thallium bismuth sulfide TlBiS$_2$ (R$\bar{3}$m, no. 166)
functional: r2SCAN
lattice parameter along the a axis: 4.121 Å
cell parameter along the c axis: 22.27 Å
crystallographic density D$_x$: 7.263 g/cm3
mean nearest-neighbour distance: 2.937 Å
shortest center-to-vertex distance in the Tl coordination polyhedron: 3.205 Å
longest Tl bond length in the first coordination shell: 3.205 Å
lab value: a = 4.15 Å (rhombohedral)